According to MS-B86bl, Ba5ZnCd5 [Amm2] (+2% biaxial strain in the (001) plane) has a near-Fermi-level density of states (DOS, window half-width ≈ 0.4 eV) of 0.880 states/eV per atom. At the r2SCAN meta-GGA level, Ti2CoNiGe2 [Pmc21] (on the lattice of Ti2CoIrGe2) shows a near-Fermi-level density of states (DOS, window half-width ≈ 0.4 eV) of 0.736 states/eV per atom, an arithmetic mean of the Voigt and Reuss shear moduli of 74.83 GPa, a Hill-averaged Young's modulus of 189.1 GPa, a Hill-averaged Poisson ratio of 0.264, a polycrystalline longitudinal elastic wave velocity v_l of 5.817 km s⁻¹ and a transverse elastic wave velocity in the polycrystal of 3.297 km s⁻¹. At the HSE12s level, Sc₂IrNi₂Pt [C2/c] shows a near-Fermi-level density of states (DOS, window half-width ≈ 0.4 eV) of 0.585 states/eV per atom. At the HISS level, VCo₃ [P6₃/mmc] (+1.5% (0001) biaxial strain) shows a near-Fermi-level density of states (DOS, window half-width ≈ 0.4 eV) of 0.280 states/eV per atom. According to DFT (PBEsol), Mo₄Mn₅CrFe₂ [C2/m] has a near-Fermi-level density of states (DOS, window half-width ≈ 0.4 eV) of 1.238 states/eV per atom, an arithmetic mean of the Voigt and Reuss shear moduli of 137.9 GPa, a Hill-averaged Young's modulus of 359.5 GPa, a Hill-averaged Poisson ratio of 0.303, a polycrystalline longitudinal elastic wave velocity v_l of 7.167 km s⁻¹ and a transverse elastic wave velocity in the polycrystal of 3.808 km s⁻¹. At the HSE06+D3(BJ) level, Ta2Sn3S10 [P-3m1] (on the lattice of Ta2Sn3Se10) shows a near-Fermi-level density of states (DOS, window half-width ≈ 0.4 eV) of 0.232 states/eV per atom. According to DFT (PBEsol), K₄NiO₄ [C2/m] (alternating spin-up and spin-down (010) planes) has a near-Fermi-level density of states (DOS, window half-width ≈ 0.4 eV) of 0.664 states/eV per atom, a max. atomic spin moment m_s of 0.882 μB and a ΔE relative to the ferromagnetic (FM) start of 33.99 meV per Ni atom. According to TPSS, MnFePtNi [Pmmm] (at 3 gigapascals) has a near-Fermi-level density of states (DOS, window half-width ≈ 0.4 eV) of 0.806 states/eV per atom and a max. atomic spin moment m_s of 3.203 μB.